[r2SCAN + a Boltzmann size-effect model] Li2RhGa (F-43m, No. 216), J ∥ [110] on (001), single crystal, Fuchs-Sondheimer-type diffuse surfaces with p = 0 (remark: not checked against measurements; its bulk resistivity comes from a calculation that missed its lab check): thin-film resistivity at 295 K and 5 nm thickness = 18.9 micro-ohm cm, thin-film resistivity at 295 K and 10 nm thickness = 13.8 micro-ohm cm, thin-film resistivity at 295 K and 20 nm thickness = 10.9 micro-ohm cm
[r2SCAN + a Boltzmann size-effect model] LuNi2Si2 (I4/mmm, No. 139), (100) single crystal, in-plane transport perpendicular to [010], fully diffuse surface scattering (p = 0) (remark: not checked against measurements; its bulk resistivity comes from a calculation that missed its lab check): thin-film resistivity at 295 K and 5 nm thickness = 17.2 micro-ohm cm, thin-film resistivity at 295 K and 10 nm thickness = 14.3 micro-ohm cm, thin-film resistivity at 295 K and 20 nm thickness = 12.8 micro-ohm cm
[r2SCAN + a Boltzmann size-effect model] Os2Al3 (I4/mmm, No. 139), (100) single crystal, in-plane transport perpendicular to [010], fully diffuse surface scattering (p = 0) (remark: not checked against measurements; its bulk resistivity comes from a calculation that missed its lab check): thin-film resistivity at 295 K and 5 nm thickness = 88.8 micro-ohm cm, thin-film resistivity at 295 K and 10 nm thickness = 65.0 micro-ohm cm, thin-film resistivity at 295 K and 20 nm thickness = 52.6 micro-ohm cm
[r2SCAN + a Boltzmann size-effect model] D022 Al3V (I4/mmm, No. 139), Al3Ti-type (D0_22) monocrystal with (110) top facet, current flow along [1-11], zero surface specularity (remark: not checked against measurements; its bulk resistivity comes from a calculation that missed its lab check): thin-film resistivity at 295 K and 5 nm thickness = 100 micro-ohm cm, thin-film resistivity at 295 K and 10 nm thickness = 71.1 micro-ohm cm, thin-film resistivity at 295 K and 20 nm thickness = 53.4 micro-ohm cm